1. La2Pt3Sn (space group P63/mmc), In substituting for Sn, 1 in 6: r2SCAN substitution energy E_sub 0.46 eV
2. titanite-type CaGe2O5 (space group C2/c), V substituting for Ca, 1 in 4: LDA (remark: doubtful: it includes the strain energy of another functional's geometry) substitution energy E_sub 4.57 eV